Simulation summary

| compound | space group | system | functional | remark | ionization energy [eV] |
|---|---|---|---|---|---|
| ZrSeTe | P63mc | sheet, 3 layers | r2SCAN+D3(BJ) | - | 5.01 |
| WMoS2Te2 | - | neutral vacant tungsten site (VW) in a sheet, calculated in a cell of 36 atoms | r2SCAN | doubtful | 4.49 |
| Ga4Al2AsSb5(100) surface | C2 | 19.2 Å thick film | LDA | - | 4.71 |
| potassium azide(11-20) surface | R-3m | 8.3 Å thick film | optB88-vdW | - | 4.91 |